Simulation summary

LDA run on HfO3Se5Ta3 (Pmm2) (remark: doubtful: it includes the strain energy of another functional's geometry) finished: formation energy = -1.61 eV/atom
r2SCAN run on La3YAl4O12 (Im-3m) finished: formation energy = -3.59 eV/atom
LDA run on C2Si (P3m1) (remark: doubtful: it includes the strain energy of another functional's geometry) finished: formation energy = 0.28 eV/atom
PBEsol run on Na5Li3O4 (P-43m) finished: formation energy = -1.37 eV/atom
PET-OMat-S (machine-learned potential) run on 1T-LiS2Ti (P-3m1) finished: formation energy = -1.44 eV/atom
vdW-DF2 run on MoO5W (Amm2) (remark: doubtful: it includes the strain energy of another functional's geometry) finished: formation energy = -2.25 eV/atom
AM05 run on CdPbTe2 (R-3m) (remark: doubtful: it includes the strain energy of another functional's geometry) finished: formation energy = -0.31 eV/atom
PW91 run on Si4TaW (Cmmm) (remark: doubtful: it includes the strain energy of another functional's geometry) finished: formation energy = -0.32 eV/atom